Computed values

monoclinic Ra2Na3AgSi2S8 (P2) by HSE12s (remark: doubtful: it includes the strain energy of another functional's geometry) => energy relative to the composition-weighted average of RaAg2SiS4 and RaNa2SiS4 in their I222 forms -0.104 meV/atom
Sr2Ir, (110)-oriented film, about 8 Å thick, with Pt for the outermost Ir by HSE06 => theoretical energy gap 0.00 eV
orthorhombic Ca4CuNi (Pmn2_1) by PET-OMat-S (machine-learned potential) => bulk modulus B0 25 GPa
YTlSSe (P63mc), (11-20) surface, 4.0 Å film by r2SCAN => CBM depth below vacuum 2.69 eV
monoclinic Al4GaP3As2 (Cm), neutral missing arsenic atom (next to 3 Al and 1 Ga), 30-atom cell by r2SCAN => net μ_spin per cell 1 μB, highest spin moment of any atom 0.144 μB
hexagonal LaC8 (10-11) (P6/mmm), 9.5 Å film by r2SCAN+SOC => DOS within ~0.2 eV of EF 0.237 states/eV per atom
orthorhombic W8NiIr11Co12 (Cmm2) by r2SCAN => lattice parameter a 8.546 Å, unit cell dimension b 10.72 Å, lattice parameter c 9.150 Å
Mg2Y3Sc, (101)-oriented film, about 14 Å thick ({301} on the underlying tetragonal axes), with In for the outermost Mg by BLYP => work function φ 2.48 eV
orthorhombic Pb6Se5Te (Pmmm), substitutional arsenic impurity at the selenium site (site 2 of 3), 1 in 20 by HSE06 => theoretical largest Eg near the Fermi energy 0.553 eV, theoretical energy of the lowest unoccupied state relative to the highest occupied state 0.000 eV
hexagonal SrMgAl4 (10-10) (P6/mmm), 8.0 Å film by PET-OMat-S (machine-learned potential) => E_surf 0.87 J/m2
monoclinic BaSr3Zr4O12 (Pm), neutral missing oxygen atom (site 1 of 8), 40-atom cell, from the pure elements by r2SCAN => defect formation energy 7.08 eV
ZnHgGeTe4 (C2) by PET-OMAD-S (machine-learned potential) => energy relative to the composition-weighted average of Hg2GeTe4 and Zn2GeTe4 in their I-4 forms 11.31 meV/atom
orthorhombic Fr2GeP2 (Ibam), neutral missing phosphorus atom, 30-atom cell, from the pure elements by PBEsol => defect formation energy 1.56 eV
BaMgBiH (P3m1) by PBEsol => elastic-constant Debye temperature TD 220.2 K
monoclinic Hf4ZrS5Se5 (Cm), two-dimensional crystal, 2 layers by r2SCAN+rVV10 (remark: doubtful) => VBM depth below vacuum 6.04 eV
cubic PdNi7 (Fm-3m) by optPBE-vdW (remark: doubtful: the average over energy may be far from the value at the Fermi level itself, and can even change the other way) => spin polarization near the Fermi level -61.49 %